Q: What does DFT (r2SCAN) give for S replacing C adjacent to S replacing C (SC–SC) in 4H-silicon carbide (P63mc) (4H polytype, charge 0, Cs symmetry, atom: the defect's S, with 4 Si as neighbours)?
A: The largest eigenvalue of the on-site force-constant matrix (all other atoms held fixed) is 19.7 eV/Å², the second-largest eigenvalue of the single-atom Hessian (all other atoms frozen) is 18.6 eV/Å² and the lowest eigenvalue of the single-atom Hessian (all other atoms frozen) is 15.6 eV/Å².

Q: What does DFT (r2SCAN) give for Mg on Al's site next to N on O's site in α-Al2O3 (R-3c) (charge +2, C1 symmetry, atom: the defect's N, with 2 O, 2 Al and 1 Mg as neighbours)?
A: The largest eigenvalue of the on-site force-constant matrix (all other atoms held fixed) is 29.7 eV/Å², the second-largest eigenvalue of the single-atom Hessian (all other atoms frozen) is 21.9 eV/Å² and the lowest eigenvalue of the single-atom Hessian (all other atoms frozen) is 16.2 eV/Å².